Simulation summary

Within transition-state theory on rev-vdW-DF2//r2SCAN+rVV10, the reaction B(CH3)3(g) → B(CH3)2* + CH3* (dissociative adsorption) at the two atoms of one dimer (bare Si and bare Si) on otherwise H-passivated Si(001)-(2 × 1) surface (A_cell = 2.36 nm²) (remark: r2SCAN+rVV10 missed its lab check on barriers) is found to have a log10 surface reaction rate constant (s⁻¹, from the adsorbed state, 800 °C) of 11.3 and a log10 surface reaction rate constant (s⁻¹, from the adsorbed state, 1000 °C) of 11.4.